- ordered K0.5Na0.5S (space group No. 189), P substitutional on S: the study of a defect (r2SCAN+rVV10, against HSE06's band edges) defect formation enthalpy at mid-gap E_F under the growth conditions most favourable to the defect 2.94 eV
- 4H-SiC (space group No. 186), Pd substitutional on Si: the study of a defect (r2SCAN, against HSE06's band edges) defect formation enthalpy at mid-gap E_F under the growth conditions most favourable to the defect 5.70 eV, defect formation energy at mid-gap on the lowest-energy site under the most favorable growth conditions 5.70 eV